formula, symmetry, system, theory, remark, result
Sc2Hf6AsP3, "Amm2, orthorhombic", -, LAK, -, DOS near EF (about ±0.4 eV) 0.568 states/eV per atom
WN, "Pnma, orthorhombic", -, DFT (LDA), -, DOS near EF (about ±0.4 eV) 0.407 states/eV per atom
Fe5PtPdNi, "Imma, orthorhombic", -, DFT-r2SCAN, -, DOS near EF (about ±0.4 eV) 0.692 states/eV per atom; near-EF spin polarization -61.98 %; largest atomic spin magnetic moment 2.983 μ_B
NaLaNiCuAs2, P-6m2, "+1.6% biaxial strain in the (0001) plane, other dimensions held", DFT-r2SCAN, -, DOS near EF (about ±0.4 eV) 0.543 states/eV per atom; strain-induced change in total energy 6.833 meV atom⁻¹; mean in-plane stress σ∥ (positive = tensile) 3.229 GPa
La2NiPtGa4Al8, "I4/mmm, tetragonal", -, AM05, -, DOS near EF (about ±0.4 eV) 0.222 states/eV per atom
Ba2CoPtN, "P4/mmm, tetragonal", at 4 GPa, r2SCAN+rVV10, "doubtful: the average over energy may be far from the value at the Fermi level itself, and can even change the other way", DOS near EF (about ±0.4 eV) 0.312 states/eV per atom
ZrSeTe, "C2, monoclinic", -, rev-vdW-DF2, doubtful: it relaxed to a cell whose proportions differ from the given one's by over 8%, DOS near EF (about ±0.4 eV) 0.244 states/eV per atom; energy relative to the ordered C2/m structure 5.486 meV atom⁻¹
Ti12Cu3Ni, "I4/mmm, tetragonal", -, r2SCAN+rVV10, -, DOS near EF (about ±0.4 eV) 1.010 states/eV per atom
YZrTiNi9, R3m, "+2% biaxial strain in the (0001) plane, other dimensions held", HISS, -, DOS near EF (about ±0.4 eV) 0.596 states/eV per atom
Hf2AlO5, "Cmcm, orthorhombic", on the lattice of Ti2AlO5, SG4, -, DOS near EF (about ±0.4 eV) 0.140 states/eV per atom
LaPdSn4, "Cmcm, orthorhombic", -, GAM, -, DOS near EF (about ±0.4 eV) 0.556 states/eV per atom
Hf2TaMoS8, "P3m1, trigonal", -, r2SCAN+rVV10, -, DOS near EF (about ±0.4 eV) 0.325 states/eV per atom; shear modulus (VRH average) 31.38 GPa; Hill-averaged Young's modulus 75.87 GPa; C11 160.8 GPa; C12 32.30 GPa; C13 10.40 GPa
SrPdIn3Ga, Cm, -1.5% uniaxial strain along [010], DFT-HSE06, -, DOS near EF (about ±0.4 eV) 0.334 states/eV per atom; strain-induced change in total energy 1.435 meV atom⁻¹; uniaxial stress σ (positive in tension) -1.122 GPa
Ti4InP3, P63/mmc, -, AM05, -, DOS near EF (about ±0.4 eV) 0.544 states/eV per atom
HfZrV6Ge4, "Amm2, orthorhombic", +1.2% biaxial strain in the (001) plane, DFT-PBEsol, "doubtful: the average over energy may be far from the value at the Fermi level itself, and can even change the other way", DOS near EF (about ±0.4 eV) 0.601 states/eV per atom
Ge5Si7C4, "Pm, monoclinic", "+2% uniaxial strain along [001], other dimensions held", DFT-PBEsol, -, DOS near EF (about ±0.4 eV) 0.125 states/eV per atom; strain-induced change in total energy 3.642 meV atom⁻¹; uniaxial stress σ (positive in tension) 4.007 GPa